Computed values

r2SCAN gives ordered W0.5Mo0.5Pt (space group Pmmm, orthorhombic) a transverse sound velocity vt of the polycrystalline aggregate of 2.900 km/s and an elastic Debye temperature θD of 388.2 K.
MACE-MPA-0 (machine-learned potential) gives Sr2Ca3Bi2O2 (space group P-4m2, tetragonal) a transverse sound velocity vt of the polycrystalline aggregate of 2.241 km/s and an elastic Debye temperature θD of 247.1 K.
PET-OMat-S (machine-learned potential) predicts that ZnCd2HgS4 (space group P-42m) has a transverse sound velocity vt of the polycrystalline aggregate of 2.004 km/s and an elastic Debye temperature θD of 229.8 K.
PBEsol predicts that ReCrB2 (space group Amm2, orthorhombic) has a transverse sound velocity vt of the polycrystalline aggregate of 4.035 km/s and an elastic Debye temperature θD of 641.4 K.
r2SCAN gives LuMn2O6 (space group P-31m, trigonal) a transverse sound velocity vt of the polycrystalline aggregate of 3.499 km/s and an elastic Debye temperature θD of 526.9 K.
PBEsol gives ordered Zn0.25Mg0.75Se0.25Te0.25S0.5 (space group Pmm2, orthorhombic) a transverse sound velocity vt of the polycrystalline aggregate of 2.269 km/s and an elastic Debye temperature θD of 260.5 K.
PBEsol predicts that ordered In0.5Al0.5Sb (space group Pmm2, orthorhombic) has a transverse sound velocity vt of the polycrystalline aggregate of 2.209 km/s and an elastic Debye temperature θD of 231.3 K.
PET-MAD-S 1.6 (machine-learned potential) predicts that CsKCd2AsP (space group C2/m) has a transverse sound velocity vt of the polycrystalline aggregate of 2.142 km/s and an elastic Debye temperature θD of 224.1 K.